Calculations on SrO2(001) with a SrMoO4(001) overlayer with r2SCAN+rVV10 with HSE06 band edges yield a valence offset (film less substrate) of -1.85 eV and a conduction offset (film less substrate) of -1.38 eV.

Calculations on YOF(0001) deposited on InVO4(010) with r2SCAN+rVV10 yield a work of separation of 0.92 J/m², a shortest distance across of 2.02 Å and an interface dipole of -1.03 eV.